First-principles data

Crystal; Symmetry; Functional; Result
H-type La2Si2O7; P-1; r2SCAN; "nearest neighbours (Si–O) 1.59 Å; nearest neighbours (La–O) 2.30 Å"
Tm2CuB4O10; P21/c; r2SCAN; "mean phonon frequency (Tm) 142 cm-1; mean phonon frequency (Cu) 218 cm-1; mean phonon frequency (B) 826 cm-1; mean phonon frequency (O) 558 cm-1"